Calculated properties

[Ir(C6H5N3)(OH)(H2O)4]2+ (solvent: water), octahedral, singlet, ligand bound by 1 ring N, protonated at ring N; ligand, in any protonation state: benzotriazole / ωB97M-V/SMD//B3LYP-D4 with no outer waters / HOMO energy -9.105 eV / LUMO energy (may be a diffuse state) 0.025 eV / continuum solvation energy -851.5 kJ/mol / dipole moment (about the center of mass) 7.84 D
subsurface O_i at the Ru/Si-terminated CsCl-type RuSi(110) surface, 7 O adatoms per cell (9.6 nm⁻²), the most weakly bound one moved to its preferred site between 2.15 and 4.3 Å deep while the rest remain adsorbed / r2SCAN+rVV10 on rescaled rev-vdW-DF2 geometries (remark: the same calculation in rev-vdW-DF2 missed its lab check on pure metals; the layer reconstructs the surface, and other reconstructions may be lower; a whole plane shifted sideways, so it may depend on the slab's size; reference state: metastable, as a structure with another adatom moved lies lower) / energy relative to O on the surface 3.33 eV
Ge (Fd-3m, No. 227), ordered alloy with Sn substituting for 1 of 16 Ge atoms, neutral Ge15Sn supercell, space group F-43m, (111)[11-2] shear, all other stress components relaxed / r²SCAN / strain energy (at 21% shear strain) 107.4 meV/atom / strain energy (at 24.5% shear strain) 136.9 meV/atom / strain energy (at 28% shear strain) 167.0 meV/atom / strain energy (at 31.5% shear strain) 196.8 meV/atom / strain energy (at 35% shear strain) 227.2 meV/atom / strain energy (at 38.5% shear strain) 256.3 meV/atom
Cl-covered Si(100)-p(2×1) with all dimers doubly occupied (one Cl per dimer Si), surface Si atom (bonded to 3 Si, and to I of the adsorbate; 1.9 Å below the adsorbate-free surface's top heavy atom) beside reacted TiI4 (split into ClI3Ti (with Cl from the slab, with no bond to the surface) and I (on Si)), adsorbed at a surface density of 0.85 × 10¹⁴ per cm² / r2SCAN ΔSCF on r2SCAN+rVV10 geometries (remark: its lab check passed, but had no case like this; other products may be lower) / core-level Si 2p3/2 binding energy (from the vacuum level of the adsorbate-free surface, calibrated to one measured line) 105.54 eV / core-level Si 2p3/2 binding-energy shift (relative to the substrate's own line) 0.62 eV / initial-state part of the Si 2p3/2 shift (relative to the substrate's own line) 0.51 eV / final-state (screening) part of the Si 2p3/2 shift (relative to the substrate's own line) 0.11 eV
GaF3(01-12) at its sixfold site, ligand transfer F* + SiHCl(CH3)2 → Cl* + SiHF(CH3)2, which hands Cl to a top Ga atom (originally bonded to 6 F), 2.01 nm² cell / transition-state theory on RPBE//r2SCAN+rVV10 (remark: r2SCAN+rVV10 missed its lab check on barriers; a lower path may exist) / log10 of the rate of crossing the barrier in s⁻¹ (from the gas at 1 Torr, per free site, 150 °C) -8.5 / log10 of the rate of crossing the barrier in s⁻¹ (from the gas at 1 Torr, per free site, 250 °C) -6.8 / log10 of the rate of crossing the barrier in s⁻¹ (from the gas at 1 Torr, per free site, 350 °C) -5.6
hexagonal La2O3, In substituting for La, atoms exchanged with reservoirs of the pure elements / HSE06 (remark: a hybrid suits this metal reservoir poorly; not checked against measurements) / formation energy with Fermi level in mid gap 5.65 eV / most stable charge with Fermi level in mid gap 0.00 e / formation energy with Fermi level at valence band top (charge +2) 3.24 eV / formation energy with Fermi level at valence band top (charge 0) 5.65 eV / formation energy with Fermi level at valence band top (charge -2) 12.78 eV
aqueous cleavage of the Si-O bond of Si(OH)3-OPO(OH)2 (a cluster model of phosphosilicate glass) by HF2⁻ with NH4⁺, with 3 extra water molecules treated explicitly, 1 mol L⁻¹ preassembled etchant, via an associative pathway / LC-ωPBE-D3(BJ)/SMD//B3LYP-D4 (remark: this method missed its lab check) / Gibbs energy barrier at 25 °C (largest rise from the reactants or any minimum reached first) 35.9 kJ/mol / log10 of the Eyring rate per bond in s⁻¹ (25 °C, 1 mol/L of preassociated etchant) 6.5
cubic RuTi (Pm-3m, No. 221), vacancy-mediated Re diffusion, Ru-substitutional, in a pair with V_Ru, rich limits at Δμ_i = 0 or zero vacancy formation energy, whichever is reached first, without other compounds / RPBE on r2SCAN geometries (remark: the same calculation in r2SCAN missed its lab check; diffusion in real samples may be far faster) / activation energy of diffusion with equilibrium vacancies (Ru-rich) 6.80 eV / activation energy of diffusion with equilibrium vacancies (Ti-rich) 5.32 eV
aqueous conversion of [Sn(C6H4O7)(H2O)]²⁻ (distorted seesaw, singlet, ligand bound by 1 alcohol O and 2 carboxyl O) to [Sn(C6H4O7)(H2O)]²⁻ (trigonal pyramidal, singlet, ligand bound by 1 alcohol O and 1 carboxyl O), ligand, in any protonation state: citrate / LC-ωPBE-D3(BJ)/SMD//B3LYP-D4 with no outer waters (remark: not checked against measurements) / standard Gibbs energy change at 25 °C 31.4 kJ/mol
amorphous In-Ga mixed oxide with a molar In-to-Ga ratio of 1:2, O atom (bonded to 2 In and 2 Ga at 1.85 to 2.37 Å), non-defective cell, melt-quench realization 3 / r²SCAN (remark: such values missed their lab check; a learned potential made the glass; the sign means little, as η is near 1) / quadrupole coupling C_Q of ¹⁷O 1.74 MHz / field-gradient asymmetry η 0.99
hydroxylated In2O3 (bixbyite) (111), 3.4 bridging OH/nm^2, reaction OH* + AcOH → OAc* + H2O (surface group's replacement), periodic surface cell, 1.78 nm² / rev-vdW-DF2//r2SCAN+rVV10 (remark: not checked against measurements; no saddle was found; the barrier from the intact adsorbed state is unknown; the product isn't quite the equation's) / overall barrier (largest rise from any state to a later one, desorption included) 0.60 eV
CpH adsorbed on Al-terminated D023-ZrAl3(110) / rev-vdW-DF2 / zero-point energy change on adsorption 0.03 eV / net Bader charge on the adsorbate -1.08 e / work function change on adsorption (one adsorbate per 1.47 nm²) 0.03 eV / highest harmonic wavenumber of the adsorbate 3111 cm-1
the gas-phase addition MoO2Cl2 + SiCl(CH3)3 → MoO(Si(CH3)3(O))Cl3 / PBE0-D3(BJ)//ωB97X-D3(BJ) (remark: not checked against measurements) / reaction enthalpy at 298 K -31.2 kJ/mol
the reactant complex of the gas-phase abstraction Ga(C2H5)3 + O → Ga(C2H4)(C2H5)2 + OH, triplet / r2SCAN-D4//ωB97X-D3(BJ) (remark: not checked against measurements) / enthalpy at 298 K relative to the separated reactants -190.4 kJ/mol
Si-Si scission by OH⁻(aq) (Si model cluster: Si(SiH3)(OH)2-SiH3), microsolvated by 6 extra waters, 1 mol/L etchant, associative route / ωB97M-V/C-PCM//B3LYP-D4 (remark: this method missed its lab check) / Gibbs energy of the product complex relative to the separated reactants (25 °C) -133.2 kJ/mol
am-InGaZnO4, O atom (bonded to 1 In, 1 Ga and 1 Zn; 3.99 Å from the defect) at an O vacancy with one H 4.1 Å away (charge -1; as H on metal; the missing O was bonded to 2 Ga and 1 Zn; the metals nearest to the vacant site are In at 2.0 Å, In at 2.1 Å, In at 2.4 Å, Ga at 2.8 Å and Ga at 3.5 Å) / HSE06 on r2SCAN geometries (remark: such values missed their lab check; a learned potential made the glass; it may ionize in a larger cell; metals trap two of the electrons, and in HSE06 such forms are almost never as stable as charge +1) / quadrupole coupling C_Q of ¹⁷O 5.00 MHz